{"compound": "In4Ga3BP8", "space_group": "P2", "system": "neutral P vacancy (site 3 of 4), 32-atom cell, from the pure elements", "method": "DFT (PBEsol)", "ΔEf [eV]": 2.1}
{"compound": "Ga4AlP3As2", "space_group": "Cm", "system": "neutral Al-on-As antisite (next to 2 Al and 2 Ga), 30-atom cell, from the pure elements", "method": "DFT (r2SCAN)", "ΔEf [eV]": 3.6}
{"compound": "HfNb₃WC₅", "space_group": "R3m", "system": "neutral V_C (site 4 of 5), relative to the pure elements, supercell of 40 atoms", "method": "hybrid DFT (HSE06)", "remark": "doubtful: it includes the strain energy of another functional's geometry", "ΔEf [eV]": -0.4}
{"compound": "Ca₂Au₄AgAl₃", "space_group": "P4̄m2", "system": "neutral V_Ca, relative to the pure elements, supercell of 30 atoms", "method": "SevenNet-l3i5 (machine-learned potential)", "ΔEf [eV]": 2.7}
{"compound": "ordered Sr₀.₅Ca₀.₅Ag", "space_group": "Pmma", "system": "neutral V_Ca, relative to the pure elements, supercell of 32 atoms", "method": "DFT (LDA)", "remark": "doubtful: it includes the strain energy of another functional's geometry", "ΔEf [eV]": 2.6}
{"compound": "ZrBr₂Cl", "space_group": "Amm2", "system": "neutral V_Cl, relative to the pure elements, supercell of 32 atoms", "method": "r2SCAN+rVV10", "remark": "doubtful: it includes the strain energy of another functional's geometry", "ΔEf [eV]": 4.6}
{"compound": "Ca5Zn2Al", "space_group": "Fmmm", "system": "neutral Zn-on-Al antisite, 32-atom cell, from the pure elements", "method": "DFT (r2SCAN)", "ΔEf [eV]": 0.2}
{"compound": "PtAu", "space_group": "P6₃/mmc", "system": "neutral V_Pt, supercell size: 48 atoms, chemical potential limit: Pt-rich", "method": "r2SCAN+SOC", "remark": "doubtful: it includes the strain energy of another functional's geometry", "ΔEf [eV]": 1.2}
{"compound": "Zr₄Nb₂C₃N₃", "space_group": "C2/m", "system": "neutral V_C (site 2 of 2), relative to the pure elements, supercell of 36 atoms", "method": "r2SCAN+rVV10", "remark": "doubtful: it includes the strain energy of another functional's geometry", "ΔEf [eV]": 2.0}
{"compound": "ordered Sr₀.₅Ca₀.₅PbTe₂", "space_group": "P2/m", "system": "neutral Pbᵢ, relative to the pure elements, supercell of 32 atoms", "method": "hybrid DFT (HSE06)", "remark": "doubtful: it includes the strain energy of another functional's geometry", "ΔEf [eV]": 2.4}
{"compound": "Mg₃Y₄Ru₂", "space_group": "P2/m", "system": "neutral Ru_Mg (10-fold site), relative to the pure elements, supercell of 36 atoms", "method": "DFT (PBEsol)", "ΔEf [eV]": 0.4}
{"compound": "OsClBr₃", "space_group": "Cc", "system": "neutral V_Os, relative to the pure elements, supercell of 30 atoms", "method": "mBEEF", "remark": "doubtful: it includes the strain energy of another functional's geometry", "ΔEf [eV]": 0.4}
{"compound": "CdZn2STe2", "space_group": "I-4m2", "system": "neutral Zn interstitial, 30-atom cell, from the pure elements", "method": "MACE-MPA-0 (machine-learned potential)", "ΔEf [eV]": 1.4}
{"compound": "Zr₂TiRh₃", "space_group": "Immm", "system": "neutral Zrᵢ, relative to the pure elements, supercell of 36 atoms", "method": "DFT (PBEsol)", "ΔEf [eV]": 4.5}
{"compound": "YAuSi", "space_group": "P6₃/mmc", "system": "neutral V_Y, relative to the pure elements, supercell of 24 atoms", "method": "r2SCAN+D3(BJ)-ATM+SOC", "remark": "doubtful: it includes the strain energy of another functional's geometry", "ΔEf [eV]": 4.6}
{"compound": "CaAg₂Cu₉", "space_group": "C2/m", "system": "neutral V_Cu (site 2 of 3), relative to the pure elements, supercell of 36 atoms", "method": "DFT (r2SCAN)", "ΔEf [eV]": 0.7}
{"compound": "PtNi₄CuAl₆", "space_group": "P4mm", "system": "neutral V_Al (next to 6 Al, 2 Cu and 6 Ni), relative to the pure elements, supercell of 24 atoms", "method": "DFT (r2SCAN)", "ΔEf [eV]": 2.5}
{"compound": "TaIrCu₄", "space_group": "F4̄3m", "system": "neutral Ta_Ir, relative to the pure elements, supercell of 24 atoms", "method": "MS2", "remark": "doubtful: it includes the strain energy of another functional's geometry", "ΔEf [eV]": 1.5}
{"compound": "In5Ga3P3As5", "space_group": "Pmm2", "system": "neutral As vacancy (site 4 of 4), 32-atom cell, from the pure elements", "method": "PET-OMat-S (machine-learned potential)", "ΔEf [eV]": 2.2}
{"compound": "Sr2RuRhGe2", "space_group": "P-4m2", "system": "neutral Ru vacancy, 24-atom cell, from the pure elements", "method": "PET-OMat-S (machine-learned potential)", "remark": "doubtful: it relaxed to a cell whose proportions differ from the given one's by over 8%", "ΔEf [eV]": 1.2}
{"compound": "Y₂Ir₃PdGa₄", "space_group": "P4̄m2", "system": "neutral Pd_Ir (4-fold site), relative to the pure elements, supercell of 30 atoms", "method": "DFT (LDA)", "remark": "doubtful: it includes the strain energy of another functional's geometry", "ΔEf [eV]": -0.4}
{"compound": "ordered Ta₀.₅Nb₂.₅Ir", "space_group": "P4̄m2", "system": "neutral Nb_Ir, relative to the pure elements, supercell of 32 atoms", "method": "DFT (PBEsol)", "ΔEf [eV]": 1.9}
{"compound": "Mg₂Pd₅Au₅", "space_group": "C2/m", "system": "neutral Pd_Mg, relative to the pure elements, supercell of 36 atoms", "method": "PET-OMat-S (machine-learned potential)", "ΔEf [eV]": 1.7}
{"compound": "CsKPdH₂", "space_group": "I4mm", "system": "neutral V_H (5-fold site), relative to the pure elements, supercell of 25 atoms", "method": "vdW-DF-C09", "ΔEf [eV]": 1.7}
{"compound": "FrRbSb₃", "space_group": "Fmmm", "system": "neutral V_Fr, relative to the pure elements, supercell of 30 atoms", "method": "PBEsol+SOC", "remark": "doubtful: it includes the strain energy of another functional's geometry", "ΔEf [eV]": 1.7}
{"compound": "ScInGa2N4", "space_group": "C2/m", "system": "neutral Ga-on-Sc antisite, 32-atom cell, from the pure elements", "method": "DFT (r2SCAN)", "ΔEf [eV]": 4.0}
{"compound": "Sr₂RhNi₃Sb₄", "space_group": "P4̄m2", "system": "neutral V_Ni (5-fold site), relative to the pure elements, supercell of 30 atoms", "method": "vdW-DF-cx", "remark": "doubtful: it includes the strain energy of another functional's geometry", "ΔEf [eV]": 0.2}
{"compound": "ordered Mg₀.₈Cd₀.₂Te", "space_group": "Cm", "system": "neutral V_Mg (site 4 of 4), relative to the pure elements, supercell of 30 atoms", "method": "DFT (r2SCAN)", "remark": "doubtful: a missing or small moment may come from starting with too little spin, or none", "ΔEf [eV]": 4.4}
{"compound": "Ag₂CuAl₂", "space_group": "R3̄m", "system": "neutral Cuᵢ, relative to the pure elements, supercell of 35 atoms", "method": "hybrid DFT (HSE06)", "remark": "doubtful: it includes the strain energy of another functional's geometry", "ΔEf [eV]": 0.6}
{"compound": "YSeF", "space_group": "Pnma", "system": "neutral Hᵢ, relative to the pure elements, supercell of 24 atoms", "method": "MACE-MPA-0+D3(BJ) (machine-learned potential)", "ΔEf [eV]": 1.1}
{"compound": "In3GaP2As2", "space_group": "Fmm2", "system": "neutral P vacancy, 32-atom cell, from the pure elements", "method": "DFT (r2SCAN)", "ΔEf [eV]": 2.8}
{"compound": "Na₂MgZrSe₄", "space_group": "P2/m", "system": "neutral Na_Zr, relative to the pure elements, supercell of 32 atoms", "method": "DFT (PBEsol)", "ΔEf [eV]": 4.6}